Computed values

Si<sub>2</sub>H<sub>6</sub>(ads) on Ru(0001) with an initial acetylacetonate coverage of 1.9 per nm² (1.59 nm² cell, acac: acetylacetonate) was studied in r2SCAN+rVV10//rev-vdW-DF2 (remark: the same calculation in rev-vdW-DF2 missed its lab check on clean surfaces; an adsorbate has partly split; it may split as it lands), where its binding energy to the surface (negative if bound) equals -5.37 eV.